compound & symmetry & case & functional & remark & formation energy [eV per atom] \\
\hline
La$_{3}$LuAg$_{4}$O$_{4}$ & I4mm & - & rev-vdW-DF2 & doubtful: it includes the strain energy of another functional's geometry & -2.1 \\
Ti4S5 & I4/m & - & PBEsol & - & -1.5 \\
Mg$_{2}$Sc$_{3}$Cu & P4/mmm & - & HSE06 & doubtful: it includes the strain energy of another functional's geometry & -0.1 \\
SmOsGe3 & I4mm & - & r²SCAN & - & -0.5 \\
Hf$_{2}$CO & P4/mmm & - & HSE06 & - & -1.7 \\
ReSTe & P-6m2 & - & PBEsol & doubtful: it includes the strain energy of another functional's geometry & 0.0 \\
KInS3 & Cmc21 & - & r²SCAN & - & -0.6 \\
Ti2NbWN2 & P4mm & - & r²SCAN & - & -0.6 \\
ordered Rb$_{0.5}$K$_{1.5}$Se & P$\bar{4}$m2 & - & r²SCAN & - & -1.3 \\
Ag$_{2}$TiS$_{3}$ & Cmc2$_{1}$ & - & AM05 & doubtful: it includes the strain energy of another functional's geometry & -0.6 \\
ordered KMgAs$_{0.5}$P$_{0.5}$ & P2$_{1}$/m & 2/2 superlattice & PBEsol & - & -0.7 \\
IrAsSe & P2$_{1}$3 & - & N12 & - & -0.5 \\